DFT results

| Crystal | Symmetry | System | Theory | Remark | Result |
|---|---|---|---|---|---|
| SeO2 | P42/mbc | +0.75% shear strain between [110] and [001] | rVV10 | - | min. optical phonon freq. at Γ (imag. as negative) 24.36 cm⁻¹ |
| Bi2In2Se5 | P-3m1 | (0001) biaxial strain, ε_∥ = -4.5%, ε_⊥ = 0 | rVV10 | - | min. optical phonon freq. at Γ (imag. as negative) 34.53 cm⁻¹ |
| NiMn3 | Pm-3m | - | GAM | doubtful | min. optical phonon freq. at Γ (imag. as negative) 153.7 cm⁻¹ |
| GaHf2Sb3 | P-4m2 | - | PBEsol | - | min. optical phonon freq. at Γ (imag. as negative) 78.50 cm⁻¹ |
| Cu3Ti2 | C2/m | lattice parameters set to Ti2Pd3 values | PBEsol | - | min. optical phonon freq. at Γ (imag. as negative) 105.6 cm⁻¹ |
| LaFeSb2 | P4/nmm | - | r2SCAN | not the ground state; doubtful | min. optical phonon freq. at Γ (imag. as negative) 61.50 cm⁻¹ |
| CdBeSeTe | Pmm2 | biaxial ε_∥ = +0.5%, (100) plane | PBEsol | - | min. optical phonon freq. at Γ (imag. as negative) 64.60 cm⁻¹ |
| SnInCu2Au2 | I4mm | - | MACE-MPA-0 (machine-learned potential) | - | min. optical phonon freq. at Γ (imag. as negative) 34.15 cm⁻¹ |
| InNb5 | P4/mmm | biaxial ε_∥ = +3.6%, (001) plane | optB88-vdW | - | min. optical phonon freq. at Γ (imag. as negative) 83.16 cm⁻¹ |
| CoW2Ta3 | P4/mmm | - | EAM (force field) | - | min. optical phonon freq. at Γ (imag. as negative) 77.96 cm⁻¹ |
| Sr2TeI2 | P-3m1 | - | vdW-DF2 | - | min. optical phonon freq. at Γ (imag. as negative) 41.32 cm⁻¹ |
| Ag5Sr | P6/mmm | - | LDA | - | min. optical phonon freq. at Γ (imag. as negative) 48.93 cm⁻¹ |
| Sn4Se3S | Cm | - | r2SCAN | - | min. optical phonon freq. at Γ (imag. as negative) 16.55 cm⁻¹ |
| PtIrMo6 | P4/mmm | - | PBEsol | - | min. optical phonon freq. at Γ (imag. as negative) 103.2 cm⁻¹; phonon-induced electrical resistivity parallel to the basal plane at 300 K 16.62 μΩ·cm; e-ph resistivity at 300 K (I ∥ c) 19.94 μΩ·cm; electron-phonon coupling strength λ 1.001; mean free path of electrons at 300 K 3.517 nm |
| CoSi | Pnma | biaxial ε_∥ = -2.4%, (001) plane | GFN1-xTB (tight binding) | doubtful: it relaxed to a cell whose proportions differ from the given one's by over 8% | min. optical phonon freq. at Γ (imag. as negative) 127.9 cm⁻¹ |
| SnBaLi2Te2Se2 | Fmm2 | - | PBEsol | - | min. optical phonon freq. at Γ (imag. as negative) 48.19 cm⁻¹ |
| Pt2NaS3 | R-3m | - | vdW-DF2 | - | min. optical phonon freq. at Γ (imag. as negative) 74.24 cm⁻¹ |
| MgCaRb2Sb2 | P-4m2 | - | SOGGA | - | min. optical phonon freq. at Γ (imag. as negative) 58.47 cm⁻¹ |
| Ga3Co2Ni | P4/mmm | - | PET-OMat-S (machine-learned potential) | - | min. optical phonon freq. at Γ (imag. as negative) 104.3 cm⁻¹ |
| Ag2SrSiSTe3 | Cm | lattice parameters set to BaAg2SiSTe3 values | HSE06 | - | min. optical phonon freq. at Γ (imag. as negative) 16.94 cm⁻¹ |
| D03 AlCu3 | - | [001] axis strained uniaxially by -1% | EAM (force field) | - | min. optical phonon freq. at Γ (imag. as negative) 159.9 cm⁻¹ |
| CoTa2 | I4/mcm | (110) biaxial strain, ε_∥ = +2%, ε_⊥ = 0 | HSE06 | - | min. optical phonon freq. at Γ (imag. as negative) 46.45 cm⁻¹ |
| Nb2W3Ta2 | R-3m | - | PBEsol | - | min. optical phonon freq. at Γ (imag. as negative) 125.2 cm⁻¹; phonon-induced electrical resistivity parallel to the basal plane at 300 K 8.076 μΩ·cm; e-ph resistivity at 300 K (I ∥ c) 8.206 μΩ·cm; electron-phonon coupling strength λ 0.442; mean free path of electrons at 300 K 8.673 nm |
| Mg5Sr | P6/mmm | - | LDA | - | min. optical phonon freq. at Γ (imag. as negative) 25.56 cm⁻¹ |